First-principles data

DFT-r2SCAN gives orthorhombic Y7Au2S2 (space group Imm2) an electronic density of states N(EF) with SO coupling of 0.52 per eV per atom.
DFT-r2SCAN predicts that orthorhombic TaNb6Rh (space group Amm2) has an electronic density of states N(EF) with SO coupling of 0.69 per eV per atom and a cohesive energy including spin-orbit coupling of 6.54 eV per atom.
DFT-r2SCAN predicts that tetragonal Y3ScAu4 (space group P4/mmm) has an electronic density of states N(EF) with SO coupling of 0.52 per eV per atom.
DFT-r2SCAN predicts that Pd6Cu5Sb (space group Cmmm) has an electronic density of states N(EF) with SO coupling of 0.30 per eV per atom.
DFT-r2SCAN predicts that orthorhombic La2Pt9Ga (space group Cmmm) has an electronic density of states N(EF) with SO coupling of 0.52 per eV per atom.
DFT-r2SCAN predicts that Ce2Ni3OsSi4 (space group P-4m2) has an electronic density of states N(EF) with SO coupling of 0.53 per eV per atom.
DFT-r2SCAN gives orthorhombic Ba2PdAuAl4 (space group Amm2) an electronic density of states N(EF) with SO coupling of 0.50 per eV per atom.
r2SCAN+rVV10 predicts that orthorhombic Bi2CuHfS5 (space group Cmc21) has an electronic density of states N(EF) with SO coupling of 0.20 per eV per atom.
DFT-r2SCAN gives monoclinic La3Ga4Sn2 (space group C2/m) an electronic density of states N(EF) with SO coupling of 0.34 per eV per atom.
r2SCAN+rVV10 predicts that Y4SbTe2S (space group P2/m) has an electronic density of states N(EF) with SO coupling of 0.41 per eV per atom.
DFT-r2SCAN gives orthorhombic Y2Pd5Au (space group Pbam) an electronic density of states N(EF) with SO coupling of 0.18 per eV per atom.
DFT-r2SCAN gives Mn2TaAl (space group Fm-3m) an electronic density of states N(EF) with SO coupling of 0.54 per eV per atom and a cohesive energy including spin-orbit coupling of 4.61 eV per atom.
DFT-r2SCAN gives monoclinic La2AuSi (space group P21/m) an electronic density of states N(EF) with SO coupling of 1.07 per eV per atom.
DFT-r2SCAN predicts that monoclinic Ni3Rh2Ir2 (space group C2/m) has an electronic density of states N(EF) with SO coupling of 1.14 per eV per atom and a cohesive energy including spin-orbit coupling of 5.27 eV per atom.
DFT-r2SCAN predicts that La9Co2Sn3 (space group P-3m1) has an electronic density of states N(EF) with SO coupling of 0.74 per eV per atom.
r2SCAN+U+rVV10 predicts that monoclinic TlAgMnBr5 (space group C2/c) has an electronic density of states N(EF) with SO coupling of 0.30 per eV per atom.